Simulation summary

KClF4 (I4/mcm) was studied in r2SCAN meta-GGA, where its calculated minimum direct band gap equals 4.06 eV.
Within HSE06 hybrid DFT, orthorhombic KMgAsO$_{4}$·6H$_{2}$O (No. 31) is found to have a calculated minimum direct band gap of 6.02 eV and a calculated E$_{g}$ (with SOC) of 5.97 eV.